{"compound": "polar Pca2_1 ZrO2(001) slab between the N faces of two HfN(111) electrodes shorted together", "system": "8 cation planes thick, rock-salt HfN strained to fit the film, abrupt single-domain model, polarization counted from cubic fluorite, at the interface that the polarization points away from", "method": "r2SCAN+rVV10", "remark": "not checked against measurements; an electrode reconstructed", "surface density of contacts between the film's O and the electrode's Hf [per nm²]": 7.5, "closest O(film)···Hf(electrode) contact [angstrom]": 2.13, "avg. contact length, film O to electrode Hf [angstrom]": 2.16, "surface density of contacts between the film's Zr and the electrode's Hf [per nm²]": 11.3, "closest Zr(film)···Hf(electrode) contact [angstrom]": 3.22, "avg. contact length, film Zr to electrode Hf [angstrom]": 3.78}